Relaxed structures from a DFT study of the reaction Sc(Me-amd)3* → Sc(CH3NC(CH3)NCH2)(Me-amd)2* + H* on Al/Sc-terminated Al3Sc(111) precovered with 6.9 H per nm²

They can include metastable forms and reference structures, such as a clean host or a free molecule. Learned potentials proposed many of the starting structures, and made any amorphous part.

A slab (Al84H14Sc28), relaxed in rev-vdW-DF2 with the first 56 atoms held:
126
Lattice="15.3199 0 0 -7.66 13.2674 0 0 0 27.5" pbc="T T F"
Sc 0 0 6
Al 7.66 0 6
Al 2.736 0.948 6
Al 10.396 0.948 6
Sc 5.471 1.895 6
Al 13.131 1.895 6
Al 0.547 2.843 6
Al 8.207 2.843 6
Al 3.283 3.791 6
Sc 10.943 3.791 6
Al -1.641 4.738 6
Al 6.019 4.738 6
Sc 1.094 5.686 6
Al 8.754 5.686 6
Al -3.83 6.634 6
Al 3.83 6.634 6
Al -1.094 7.581 6
Sc 6.566 7.581 6
Al 1.641 8.529 6
Al 9.301 8.529 6
Sc -3.283 9.477 6
Al 4.377 9.477 6
Al -0.547 10.424 6
Al 7.113 10.424 6
Al -5.471 11.372 6
Sc 2.189 11.372 6
Al -2.736 12.32 6
Al 4.924 12.32 6
Al 6.019 0.316 8.364
Al 13.678 0.316 8.364
Al 1.094 1.264 8.364
Sc 8.754 1.264 8.364
Al 3.83 2.211 8.364
Al 11.49 2.211 8.364
Sc -1.094 3.159 8.364
Al 6.566 3.159 8.364
Al 1.641 4.107 8.364
Al 9.301 4.107 8.364
Sc 4.377 5.054 8.364
Al 12.037 5.054 8.364
Al -0.547 6.002 8.364
Al 7.113 6.002 8.364
Al 2.189 6.95 8.364
Sc 9.848 6.95 8.364
Al -2.736 7.897 8.364
Al 4.924 7.897 8.364
Sc 0 8.845 8.364
Al 7.66 8.845 8.364
Al -4.924 9.793 8.364
Al 2.736 9.793 8.364
Al -2.189 10.74 8.364
Sc 5.471 10.74 8.364
Al 0.547 11.688 8.364
Al 8.207 11.688 8.364
Sc -4.377 12.636 8.364
Al 3.283 12.636 8.364
Sc 12.049 0.634 10.731
Al 7.087 1.58 10.733
Sc 2.181 2.529 10.73
Al 9.857 2.52 10.74
Sc 7.671 4.415 10.725
Al 2.736 5.364 10.739
Al 10.404 5.369 10.736
Sc -2.188 6.317 10.721
Al 5.493 6.335 10.733
Al 0.544 7.264 10.739
Al 8.194 7.272 10.732
Sc 3.28 8.208 10.725
Al 1.116 10.131 10.736
Sc 8.755 10.117 10.73
Sc -1.096 12.005 10.711
Al 6.561 12.003 10.736
Al -6.011 12.957 10.737
Al 4.362 0.641 10.772
Al -0.56 1.625 10.785
Al 4.912 3.47 10.771
Al 12.607 3.476 10.792
Al -0.013 4.413 10.795
Al -4.367 8.204 10.77
Al -1.644 9.146 10.775
Al 6.033 9.163 10.762
Al -3.841 11.046 10.773
Al 3.836 11.068 10.766
Al 1.66 12.961 10.775
Sc 0.002 0.004 13.06
Al 7.679 0.009 13.099
Sc 5.479 1.89 13.136
Al 8.236 2.776 13.131
Sc 10.897 3.796 13.106
Al 5.982 4.737 13.106
Sc 1.134 5.729 13.107
Al 8.799 5.713 13.127
Al 3.855 6.574 13.133
Sc 6.578 7.573 13.129
Al 1.579 8.541 13.135
Al 9.331 8.467 13.124
Sc -3.289 9.475 13.141
Al 4.429 9.516 13.11
Al -0.542 10.401 13.092
Sc 2.195 11.363 13.136
Al -2.78 12.324 13.101
Al 2.694 0.907 13.228
Al 10.398 0.983 13.216
Al 3.265 3.822 13.227
Al 11.48 6.591 13.213
Al -1.06 7.56 13.214
Al 7.111 10.475 13.22
Al -5.5 11.417 13.219
Al 4.989 12.312 13.233
Al 13.142 1.914 13.274
Al 0.536 2.858 13.278
Al -1.636 4.733 13.267
H 6.048 0.164 14.137
H 6.673 3.268 14.134
H 9.137 4.134 14.133
H 7.181 5.858 14.137
H 2.311 7.083 14.13
H 4.784 7.917 14.129
H 7.795 8.903 14.144
H 2.808 9.646 14.129
H -5.067 9.76 14.15
H -2.078 10.841 14.131
H 0.414 11.741 14.14
H 3.726 2.212 14.164
H -2.684 7.804 14.168
H 3.361 12.71 14.163
